DFT results

BaSiP$_{2}$O$_{8}$ in C2/m, #12, Si self-interstitial (Si$_{i}$)
functional: r2SCAN with HSE06 band edges
zero-phonon line for hole capture in charge state -1: 5.65 eV
lattice reorganization energy λ (h⁺ capture, initial q = -1): 1.84 eV
photoluminescence peak energy for radiative recombination of a valence-band hole with the defect in charge state -1: 3.81 eV
spectral width of the emission at T = 300 K (h⁺ capture, initial q = -1): 0.83 eV

Sr2ScTaO6 in P21/c, F on O's site, site 4e at 0.2 0.01 0.26, in the growth that favours it most
functional: r2SCAN with HSE06 band edges
remark: further charges may be stable
defect formation energy ΔH$_{D}$,q (q = +1, E$_{F}$ = E$_{V}$): -3.41 eV
defect formation energy ΔH$_{D}$,q (q = 0, E$_{F}$ = E$_{V}$): 1.40 eV